Calculated properties

Crystal & Symmetry & Case & Theory & Remark & Result & experiment \\
\hline
K3Au3PbPo & R3m & - & DFT-HSE06 & - & calculated minimum direct band gap 0.70 eV & - \\
CaY$_2$S$_4$ & Pnma & - & r2SCANh & - & calculated minimum direct band gap 2.51 eV; density 3.46 g/cm³; energy above the lowest-energy combination of other phases 0 meV per atom & density = 3.48 g/cm³ (Yb3S4 type, low-temperature modification, X-ray) \\
KLiCd$_3$S$_4$ & P3m1 & - & HSEsol & - & calculated minimum direct band gap 2.43 eV; density 4.02 g/cm³; energy above the lowest-energy combination of other phases 6 meV per atom & - \\
KZnAs & P$\bar{6}$m2 & - & DFT-HSE06 & - & calculated minimum direct band gap 1.08 eV; density 3.68 g/cm³; energy above the lowest-energy combination of other phases 10 meV per atom & - \\
FeCl2 & C2/m & - & r2SCAN+U+rVV10 & - & calculated minimum direct band gap 2.64 eV & - \\
RbTaO$_2$(SeO$_4$) & Aem2 & - & DFT-r2SCAN & - & calculated minimum direct band gap 3.13 eV & - \\
melanothallite (Cu$_2$OCl$_2$) & - & - & DFT-r2SCAN & - & calculated minimum direct band gap 0.92 eV & - \\
tetragonal GeS2 & I-42d & - & r2SCAN+rVV10 & - & calculated minimum direct band gap 3.10 eV & - \\
Tl$_2$BeSnTe$_4$ & I$\bar{4}$2m & - & DFT-HSE06 & - & calculated minimum direct band gap 1.05 eV; density 6.87 g/cm³ & - \\
MgB$_4$ & Pnma & - & DFT-HSE06 & - & calculated minimum direct band gap 1.09 eV & - \\
Tl$_2$SnTe$_5$ & I4/mcm & - & DFT-HSE06 & - & calculated minimum direct band gap 0.32 eV & - \\
AgHgSCl & Pbam & - & DFT-HSE06 & - & calculated minimum direct band gap 2.31 eV & - \\
SrPa$_2$O$_6$ & Immm & - & DFT-HSE06 & - & calculated minimum direct band gap 4.55 eV & - \\
SrLuAlO4 & I4mm & - & DFT-HSE06 & - & calculated minimum direct band gap 5.87 eV & - \\
GaAsO$_4$ & I4$_1$md & - & DFT-HSE06 & - & calculated minimum direct band gap 2.39 eV & - \\
LiCo$_2$O$_3$ & C2/m & - & DFT-HSE06 & - & calculated minimum direct band gap 3.23 eV; density 5.61 g/cm³ & - \\
Li$_2$Ti$_2$O$_5$ & Imma & spin-unpolarized & DFT-r2SCAN & - & calculated minimum direct band gap 2.67 eV & - \\
Ba$_2$CdH$_6$ & Fm$\bar{3}$m & - & DFT-HSE06 & - & calculated minimum direct band gap 2.53 eV; density 4.79 g/cm³; energy above the lowest-energy combination of other phases 59 meV per atom & - \\
SrTa2O6 & Pbam & - & DFT-PBE & - & calculated minimum direct band gap 3.64 eV & SrTa2O6 (orthorhombic, Pnma): band gap = 4.4 eV \\
SrTc2N4 & Cmm2 & - & DFT-HSE06 & - & calculated minimum direct band gap 1.19 eV & - \\
K$_4$PdSn$_4$ & C2/c & - & DFT-HSE06 & - & calculated minimum direct band gap 0.98 eV & - \\
Rb$_3$Nb$_2$AsSe$_{11}$ & Cc & - & DFT-HSE06 & - & calculated minimum direct band gap 2.02 eV & - \\
CaSc$_2$HfO$_6$ & R3 & - & DFT-HSE06 & - & calculated minimum direct band gap 6.38 eV & - \\
K$_2$RhO$_2$ & Immm & - & DFT-HSE06 & - & calculated minimum direct band gap 2.08 eV; density 4.26 g/cm³ & - \\
Pr10Si6O20(CN2)N4 & P1 & - & DFT-HSE06 & 4f levels left out & calculated minimum direct band gap 4.85 eV & - \\
AgBaGdTe$_3$ & Cmcm & - & DFT-PBE & - & calculated minimum direct band gap 0.66 eV & - \\
Bi$_2$TeSI$_2$ & Pmn2$_1$ & - & HSE06+D3 & - & calculated minimum direct band gap 1.98 eV; density 7.24 g/cm³; energy above the lowest-energy combination of other phases 28 meV per atom & - \\
ErZnAsO & P4/nmm & - & DFT-HSE06 & 4f levels left out & calculated minimum direct band gap 1.77 eV & - \\
KCrCl3 & P212121 & - & r2SCAN+U & - & calculated minimum direct band gap 1.63 eV & - \\
La$_4$O$_4$Te$_3$I$_4$ & P2 & - & DFT-HSE06 & - & calculated minimum direct band gap 1.84 eV & - \\
CuFeCl4 & Cmcm & - & r2SCAN+U+rVV10 & - & calculated minimum direct band gap 0.24 eV & - \\
CsTl$_2$TaS$_4$ & P$\bar{4}$2$_1$c & - & DFT-HSE06 & - & calculated minimum direct band gap 3.20 eV & - \\